| Formula | Space group | Case | experimental value | Theory | Remark | Formation energy per atom [eV per atom] |
|---|---|---|---|---|---|---|
| MgScAlO4 | R3m, No. 160 | - | - | MACE-MPA-0+D3(BJ) (machine-learned potential) | - | -3.02 |
| Al6N5P | Cm, No. 8 | - | - | PBE | doubtful: it includes the strain energy of another functional's geometry | -1.12 |
| W2TeO9 | Imma, No. 74 | Imma order with 67% unlike pairs | - | PBE | - | -1.67 |
| Y2InGaN4 | R3m, No. 160 | - | - | PET-OMat-S+D3(BJ) (machine-learned potential) | - | -0.92 |
| GaAlNSb | P3m1 | - | - | PET-OMat-S (machine-learned potential) | - | -0.08 |
| B2NP | P-3m1, No. 164 | - | - | rVV10 | - | 1.28 |
| SrCaNb2O6 | P4/mmm, No. 123 | - | - | PBEsol | - | -2.88 |
| niobium arsenide | P-6m2, No. 187 | - | - | PET-OMAD-S (machine-learned potential) | - | -0.74 |
| Ag2In | P6_3/mmc, No. 194 | - | - | r2SCAN | - | -0.01 |
| Sr2MnPtO6 | P4/mmm, No. 123 | - | - | PBE | - | -1.78 |
| Hf3Ta2Se8Te2 | P3m1, No. 156 | - | - | LDA | doubtful: it includes the strain energy of another functional's geometry | -0.98 |
| Fe2ZnB2 | Cmmm, No. 65 | - | - | PBE | - | -0.23 |
| Cs2SnGeCl6 | P4/mmm, No. 123 | - | - | PBEsol+D3(BJ) | doubtful: it includes the strain energy of another functional's geometry | -1.55 |
| HfTi2VSi4 | Pmm2, No. 25 | - | - | PBEsol | - | -0.51 |
| InAlN2O8 | C2, No. 5 | - | - | PBE | - | -0.72 |
| Mn2NF | R-3m | - | - | LAK | not the ground state; doubtful: it includes the strain energy of another functional's geometry | -0.71 |
| La2Ni2ZnB2 | C2/c, No. 15 | - | - | PBE | - | -0.20 |
| CuTlF4 | R-3m, No. 166 | - | - | PBEsol | - | -1.48 |
| La2GaAlO6 | P4/mmm, No. 123 | - | - | PBEsol | - | -3.10 |
| germanium selenide | P6_3mc, No. 186 | - | GeSe (Pnma): formation enthalpy = -50.3 kJ/mol (298.15 K, fluorine combustion calorimetry) | rVV10 | - | -0.14 |
| Hf8Al2C3N3 | P-3m1, No. 164 | - | - | MACE-MPA-0 (machine-learned potential) | - | -1.18 |
| Ga2BC2 | I4/mmm, No. 139 | - | - | PBE | - | 0.68 |
| CaBi2SnO6 | R-3, No. 148 | - | - | SevenNet-l3i5 (machine-learned potential) | - | -1.72 |
| HgAuAlO4 | R3m, No. 160 | - | - | WC | doubtful: it includes the strain energy of another functional's geometry | -1.06 |
| InAlN2 | P3m1, No. 156 | - | - | PET-OMAD-S (machine-learned potential) | - | -0.65 |
| tungsten dioxide | P2_1/c, No. 14 | - | formation enthalpy = -570 kJ/mol (298 K) | r2SCAN | doubtful: it includes the strain energy of another functional's geometry | -1.79 |
| NaCl-type hafnium carbide | - | - | formation enthalpy = -230.1 kJ/mol (298 K) | r²SCAN+rVV10 | - | -1.19 |
| TiIr4Al | F-43m, No. 216 | - | - | r²SCAN+rVV10 | doubtful: it includes the strain energy of another functional's geometry | -0.19 |
| NaLiTa2O6 | Pmm2, No. 25 | - | - | PBE | doubtful: it includes the strain energy of another functional's geometry | -2.66 |
| Cs4SnPb3Br12 | Im-3m | - | - | LAK | - | -1.62 |
| zinc silicon nitride | R3m, No. 160 | - | - | PBE | doubtful: it includes the strain energy of another functional's geometry | -0.46 |
| Zn3SnTe4 | P4/mmm | - | - | PET-OMAD-S (machine-learned potential) | - | -0.17 |